Calculated properties

ZnTiSb₂O₆ (P1) by DFT (r2SCAN) → average QTAIM atomic volume of Zn 10.0 Å^3, average QTAIM atomic volume of Ti 7.6 Å^3, average QTAIM atomic volume of Sb 18.7 Å^3, average QTAIM atomic volume of O 13.5 Å^3